DFT results

cubic Ni3Si [Pm-3m], silicon interstitial (Si_i), Si-Ni dumbbell on Ni's site, oriented about ⟨100⟩; RPBE + dilute-defect thermodynamics (remark: not checked against measurements; uses lower magnetic states in which it wasn't relaxed); Arrhenius formation energy at 300 °C at exact stoichiometry: 3.71 eV; effective defect formation energy E_f,eff from the local Arrhenius slope of concentration at 300 °C, off-stoichiometric with 0.2 at.% excess Ni: 4.49 eV; effective defect formation energy E_f,eff from the local Arrhenius slope of concentration at 300 °C, off-stoichiometric with 0.2 at.% excess Si: 2.94 eV
cubic RuSi [Pm-3m], ruthenium interstitial (Ru_i), Ru-Ru dumbbell on Ru's site, oriented about ⟨110⟩; r2SCAN + dilute-defect thermodynamics (remark: not checked against measurements); Arrhenius formation energy at 300 °C at exact stoichiometry: 8.30 eV; effective defect formation energy E_f,eff from the local Arrhenius slope of concentration at 300 °C, off-stoichiometric with 0.2 at.% excess Ru: 7.86 eV; effective defect formation energy E_f,eff from the local Arrhenius slope of concentration at 300 °C, off-stoichiometric with 0.2 at.% excess Si: 8.75 eV